Calculated properties

* hydroxylated MgO(111), with 13.1 bridging OH per nm², reaction O-H* + ZnEt2 → O-ZnEt* + C2H6 (first ligand exchange), 0.91 nm² cell: r2SCAN+rVV10 newly formed Zn–O bond distance in the final state 1.82 Å